Calculations on AlBN2 [P3m1] with LDA (remark: without LO-TO splitting) yield a maximum zone-center phonon frequency (no LO-TO splitting) of 1036 cm^-1.